With PBE+U, we obtain for monoclinic CoF4Sr (C2/c, no. 15) a computed minimum direct band gap of 3.94 eV.
Calculations on orthorhombic Cl3HgK (Pnma, no. 62) with r²SCAN+rVV10 yield a computed minimum direct band gap of 2.98 eV.